| formula | theory | remark | reaction energy (each species adsorbed separately) [eV] |
|---|---|---|---|
| loss of one H atom from adsorbed CCHOH to the Ru(0001) surface, leaving CCHO* and H* | optB88-vdW//rev-vdW-DF2 | not checked against measurements | -0.14 |
| reaction MoH(EtCp)2* → Mo(EtCp)2* + H* on Mo(110) | r2SCAN+rVV10//rev-vdW-DF2 | this method puts whole depositions too far uphill | -0.26 |